Calculations on a Ga atom (bonded to 4 O; 3.23 Å from the defect) at interstitial H (charge -1; as a hydroxyl; nearest metals Zn at 2.4 Å, In at 2.6 Å, In at 3.0 Å, Ga at 3.2 Å and Ga at 3.2 Å) in underdense amorphous InGaZnO₄ of density 5.24 g/cm³ with HSE06 on r2SCAN geometries (remark: such values missed their lab check; a learned potential made the glass; metals trap two of the electrons, and in HSE06 such forms are almost never as stable as charge +1; includes a lasting rearrangement of the glass) yield a NQCC C_Q for Ga-71 of -22.6 MHz.